First-principles data

C3H6N8 (space group P-1), +1% biaxial strain in the (001) plane; r²SCAN+D3(BJ); energy relative to the unstrained cell 0.225 meV/atom; mean in-plane stress, positive in tension 0.454 GPa
La2Zr2O7 (space group Fd-3m), -2% biaxial strain in the (001) plane; CHGNet 0.3.0 (machine-learned potential); energy relative to the unstrained cell 8.597 meV/atom; mean in-plane stress, positive in tension -4.846 GPa
rhombohedral Pb3Sn2SSe4 (space group R3m), under biaxial strain of -1.5% in the (0001) plane; GAM; energy relative to the unstrained cell 18.63 meV/atom; mean in-plane stress, positive in tension -1.086 GPa
orthorhombic Gd2B3C2 (space group Cmmm), -0.75% strain applied along the [001] axis; CHGNet 0.3.0 (machine-learned potential); energy relative to the unstrained cell 0.279 meV/atom; uniaxial stress, positive in tension -0.960 GPa
orthorhombic CdHg3STe3 (space group Amm2), +2% biaxial strain parallel to (001), zero out-of-plane strain; DFT (r2SCAN); energy relative to the unstrained cell 6.864 meV/atom; mean in-plane stress, positive in tension 1.671 GPa
SrPtPb (space group P213), -1.5% biaxial strain in the (001) plane; PET-OMAD-S (machine-learned potential); energy relative to the unstrained cell 3.112 meV/atom; mean in-plane stress, positive in tension -1.146 GPa
tetragonal neptunium telluride Np2Te5 (space group P42/nmc), +1.5% strain applied along the [110] axis; PET-OMat-S (machine-learned potential); energy relative to the unstrained cell 0.916 meV/atom; uniaxial stress, positive in tension 0.667 GPa
TiSSe, two-dimensional (2D) nanosheet, uniaxial strain of +1% in the sheet plane, transverse to the shortest primitive vector; DFT-PBEsol; energy relative to the unstrained cell 0.492 meV/atom; uniaxial stress, positive in tension 0.713 N/m
tetragonal In4N2AsSb (space group P-4m2), +1% strain applied along the [100] axis; PET-OMat-S (machine-learned potential); energy relative to the unstrained cell 0.471 meV/atom; uniaxial stress, positive in tension 0.600 GPa
rocksalt tin(II) selenide (space group Fm-3m), under biaxial strain of +1.5% in the (111) plane; AM05; energy relative to the unstrained cell 3.007 meV/atom; mean in-plane stress, positive in tension 1.158 GPa
orthorhombic Cu-Ir-Al compound CuIrAl10 (space group Pmmm), strained +4.5% in shear between [010] and [001]; MACE-MPA-0 (machine-learned potential); energy relative to the unstrained cell 2.542 meV/atom; shear stress 1.166 GPa
LiBSe2 (space group I-42d), -1.5% uniaxial strain along [001]; MACE-MPA-0 (machine-learned potential); energy relative to the unstrained cell 0.495 meV/atom; uniaxial stress, positive in tension -0.570 GPa
trigonal HgMg2S2Te (space group P3m1), -0.5% strain applied along the [0001] axis; vdW-DF3-opt1; energy relative to the unstrained cell 0.144 meV/atom; uniaxial stress, positive in tension -0.273 GPa
triclinic ScICl (space group P1), under biaxial strain of -0.75% in the (001) plane; rev-vdW-DF2; energy relative to the unstrained cell 0.859 meV/atom; mean in-plane stress, positive in tension -0.539 GPa
In2AgAu3Sn3 (space group P3m1), +4.5% shear strain between [11-20] and [0001]; hybrid DFT (HSE06); energy relative to the unstrained cell 2.286 meV/atom; shear stress 0.797 GPa
orthorhombic diantimony trioxide (space group Pccn), -1.5% strain applied along the [001] axis; DFT-PBEsol; energy relative to the unstrained cell 1.169 meV/atom; uniaxial stress, positive in tension -1.382 GPa